We ran DFT-LDA on Hf0.5Zr0.5O2, o-phase, Pbca, antipolar (-3% biaxial strain relative to the polar phase's (011) plane, lowest-energy orientation for this phase, one Hf16Zr16O64 SQS cell) (remark: not checked against measurements) and found that its theoretical band gap is 3.98 eV.
When t-HfO2 (P42/nmc) with 3.12% N on the anion sites and 1.56% compensating O vacancies (per O site) (Hf32O61N2 cell, energetically most favorable orientation of this phase when held to the polar phase's (001) plane at 0% equibiaxial strain) is calculated with HSE06 on r2SCAN+rVV10 geometries (remark: not checked against measurements; the tetragonal cell is distorted, and is tetragonal only on average), the theoretical band gap (counting any defect levels) is 5.07 eV.
When Zn/Si co-doped zinc-blende Al0.67Sc0.33N (2.08% Zn and 2.08% Si, as fractions of cation sites) (0 GPa, Al30Sc16SiZnN48 quasirandom supercell, single configuration) is calculated with DFT (r2SCAN) (remark: the same calculation in HSE06 missed its lab check), the theoretical band gap (counting any defect levels) is 2.81 eV.
When rock salt-type ZnO:Li,Ga (16.7% Li, 16.7% Ga, relative to all cations) (0 GPa, Zn32Li8Ga8O48 quasirandom supercell, single configuration) is calculated with HSE06 on r2SCAN+rVV10 geometries (remark: this method missed its lab check), the theoretical band gap (counting any defect levels) is 3.09 eV.
When a bilayer of GaSe-type GaInS2 (S-In-Ga-S from the bottom) on PtSe2 in AbC AbbA stacking (sites labeled bottom to top, uppercase for anions and lowercase for cations, strained to the same lattice parameter) is calculated with rev-vdW-DF2 with spin-orbit coupling (remark: not checked against measurements), the theoretical band gap is 0.88 eV.
When tetragonal (P42/nmc) HfO2 co-doped with 6.25 at.% Al and 3.12 at.% W (cation basis) (0 GPa, Hf29Al2WO64 quasirandom supercell, single configuration) is calculated with DFT (r2SCAN) (remark: not checked against measurements; the tetragonal cell is distorted, and is tetragonal only on average), the theoretical band gap (counting any defect levels) is 3.14 eV.
When the polar Pca2₁ phase of ZrO2 with 6.25 cat.% Ce (+2% biaxial strain relative to the polar phase's (001) plane, lowest-energy orientation for this phase, one Zr30Ce2O64 SQS cell) is calculated with HSE06 on r2SCAN+rVV10 geometries (remark: not checked against measurements), the theoretical band gap (counting any defect levels) is 3.91 eV.
When a bilayer of SnSSe (Se-Sn-S from the bottom) on SnSSe (S-Sn-Se from the bottom) in AbC AbC stacking (stacking written from the bottom layer up, anion sites capitalized) is calculated with r2SCAN+rVV10 (remark: not checked against measurements), the theoretical band gap is 1.22 eV.
We ran DFT-LDA on a bilayer of α-In2Se3-type Al2Te3 (fourfold side up) on α-In2Se3-type Al2Te3 (fourfold side down) in AbBcA CaBbC stacking (stacking written from the bottom layer up, anion sites capitalized) (remark: not checked against measurements) and found that its theoretical band gap is 0.57 eV.
When wurtzite AlN with Ga on 4.17% of the cation sites and Lu on 4.17% of the cation sites (stress-free, one quasi-random Al44Ga2Lu2N48 cell, uniform polarization reversal through the layered hexagonal structure) is calculated with HSE06 on r2SCAN+rVV10 geometries, the theoretical band gap (at the transition state) is 4.29 eV.
We ran DD-PBE0 on r2SCAN+rVV10 geometries on a perovskite superlattice with CaTiO3 and CaHfO3 layered parallel to the (001) plane (alternating blocks of 1 and 1 cation layers, unstressed cell, SG P21) (remark: not checked against measurements) and found that its theoretical band gap is 4.42 eV.
We ran HSE06 on r2SCAN+rVV10 geometries on cation-codoped polar orthorhombic Hf0.5Zr0.5O2 containing La (3.12% of cation sites) and P (3.12% of cation sites) (mechanically free, single SQS configuration Hf15Zr15LaPO64, uniform polarization flip, spacer layers turn polar and polar layers turn into spacers) and found that its theoretical band gap (at the transition state) is 5.55 eV.
When wurtzite-phase Zn0.67Mg0.33O with an uncompensated oxygen vacancy concentration of 4.17% of O sites (no applied stress, one quasirandom Zn32Mg16O46 supercell, single-domain homogeneous reversal by way of the h-BN-type structure) is calculated with HSE06 on r2SCAN+rVV10 geometries, the theoretical band gap (at the transition state) is 2.54 eV.
When Ca-substituted rocksalt BaO (2 Ca_Ba per 16-f.u. cell) (one quasi-random cell, stress-free, space group Fmmm) is calculated with HSE06 on r2SCAN+rVV10 geometries (remark: not checked against measurements; its symmetry isn't settled), the theoretical band gap is 3.34 eV.
When S-doped wurtzite ZnO (2.08% anion substitution) (lowest unconstrained ferroelectric switching pathway identified for 48 f.u., Zn48O47S supercell, zero external stress) is calculated with HSE06 on r2SCAN+rVV10 geometries, the theoretical band gap (at the transition state) is 2.51 eV.
We ran HSE06 on r2SCAN+rVV10 geometries on a TiO2/GeO2 superlattice (anatase structure, (100) orientation) (2 and 1 cation planes in turn, stress-free, space group Imma) (remark: not checked against measurements) and found that its theoretical band gap is 4.07 eV.
We ran HSE06 on r2SCAN+rVV10 geometries on single-layer GaInSe2Te with the α-In2Se3 structure, layer sequence Se–Ga–Te–In–Se from the bottom (polar form: fourfold metal down, structure: reversed, fourfold metal up, lattice of the polar form) (remark: not checked against measurements) and found that its theoretical band gap is 0.77 eV.
When rock salt Al0.75Sc0.25N with P on 4.17% of the anion sites (0 GPa, Al36Sc12P2N46 quasirandom supercell, single configuration) is calculated with HSE06 on r2SCAN+rVV10 geometries (remark: this method missed its lab check), the theoretical band gap (counting any defect levels) is 2.08 eV.
We ran HSE06 on r2SCAN+rVV10 geometries on Pca2₁ Hf0.75Zr0.25O2 with 6.25% Ga on cation sites, compensated by vacancies on 1.56% of O sites (zero stress, single Hf23Zr7Ga2O63 SQS, homogeneous polarization switching via Pbcm, O ions crossing the cation planes) and found that its theoretical band gap (at the transition state) is 4.90 eV.
When ZrO2:Al (12.5 cat%) in the monoclinic P21/c phase with compensating V_O on 3.12% of sites (+2% biaxial strain relative to the polar phase's (111) plane, lowest-energy orientation for this phase, one Zr28Al4O62 SQS cell) is calculated with HSE06 on r2SCAN+rVV10 geometries (remark: not checked against measurements), the theoretical band gap (counting any defect levels) is 5.03 eV.
We ran HSE06 on r2SCAN+rVV10 geometries on 2L In2S3 (α-In2Se3 type, fourfold sides outward, AbBcA BaCcB) (under 1 GPa of vertical compressive stress, atomic planes lettered upward, capitals mark anions) (remark: not checked against measurements; a layer's own planes slip at some shifts, so it may keep its form only by symmetry) and found that its theoretical band gap is 1.82 eV.
When B/La co-doped zinc-blende AlN (4.17% B and 4.17% La, as fractions of cation sites) (0 GPa, Al44B2La2N48 quasirandom supercell, single configuration) is calculated with HSE06 on r2SCAN+rVV10 geometries (remark: this method missed its lab check), the theoretical band gap (counting any defect levels) is 3.92 eV.
We ran DFT-LDA on the polar Pca2₁ phase of HfO2 with 6.25 cat.% Ti (+2% biaxial strain relative to the polar phase's (001) plane, lowest-energy orientation for this phase, one Hf30Ti2O64 SQS cell) (remark: not checked against measurements) and found that its theoretical band gap (counting any defect levels) is 3.03 eV.
We ran HSE06 on r2SCAN+rVV10 geometries on α-PbO2-structured TiO2 with 1 Ti replaced by V and 1 O replaced by N in a cell of 16 formula units (stress-free P1 structure, lowest-energy arrangement identified) (remark: not checked against measurements; the α-PbO2-type cell's phonons weren't tested) and found that its theoretical band gap is 3.63 eV.
When Pca2₁ HfO2 with 6.25% Lu on cation sites, compensated by vacancies on 1.56% of O sites ((111) film, +2% biaxial strain, Hf30Lu2O63 SQS cell, homogeneous polarization switching via Pbcm with O crossing the cation planes) is calculated with HSE06 on r2SCAN+rVV10 geometries, the theoretical band gap (at the transition state) is 4.89 eV.
We ran HSE06 on r2SCAN+rVV10 geometries on antipolar orthorhombic (Pbca) ZrO2 co-doped with 6.25 cat.% Al and 6.25 cat.% Ta (-2% biaxial strain relative to the polar phase's (001) plane, lowest-energy orientation for this phase, one Zr28Al2Ta2O64 SQS cell) (remark: not checked against measurements) and found that its theoretical band gap (counting any defect levels) is 5.09 eV.
When wurtzite-type AlN with indium substituted on 8.33% and lanthanum on 8.33% of the cation sites (0 GPa, Al40In4La4N48 quasirandom supercell, single configuration) is calculated with HSE06 on r2SCAN+rVV10 geometries (remark: this method missed its lab check), the theoretical band gap (counting any defect levels) is 3.52 eV.
We ran HSE06 on r2SCAN+rVV10 geometries on antipolar orthorhombic (Pbca) Hf0.5Zr0.5O2 with Ba on 3.12% of the cation sites and compensating vacancies on 1.56% of the O sites (clamped to the polar phase's (001) plane at -2% biaxial strain, in its own lowest orientation, one quasi-random Zr16Hf15BaO63 cell) (remark: not checked against measurements) and found that its theoretical band gap (counting any defect levels) is 5.53 eV.
When Pca2₁ HfO2 with 12.5% Gd on cation sites, compensated by vacancies on 3.12% of O sites ((001) film, in-plane biaxial strain 0%, a single quasi-random Hf28Gd4O62 configuration, best (lowest) unconstrained path found for reversing P in 32 f.u.) is calculated with HSE06 on r2SCAN+rVV10 geometries (remark: the saddle is unconfirmed; 4f levels left out), the theoretical band gap (at the transition state) is 5.57 eV.
We ran DFT (PBEsol) on single-layer AgGaP2Se6 with the CuInP2S6 structure (relaxed from a polar initial structure) (remark: not checked against measurements; it has no polar well) and found that its theoretical band gap is 1.02 eV.
When single-layer GaInS2Se with the α-In2Se3 structure, layer sequence S–Ga–Se–In–S from the bottom (polar form: fourfold metal down, structure: reversed, fourfold metal up, lattice of the polar form) is calculated with DFT-LDA (remark: not checked against measurements), the theoretical band gap is 0.99 eV.
When wurtzite ZnO with Mn on 25% of the cation sites (stress-free, one quasi-random Zn36Mn12O48 cell) is calculated with DFT-LDA (remark: the same calculation in HSE06 missed its lab check; an electronic state is unsure; a structure has almost no gap, so the k-mesh may be too coarse), the theoretical band gap (counting any defect levels) is 0.00 eV.